Computed values

Within r2SCAN+rVV10, Mn substituting for Mg (Mn_Mg) in Au2MgY in P6_3/mmc, #194 (1 in 8) is found to have an energy of substitution of 0.6 eV.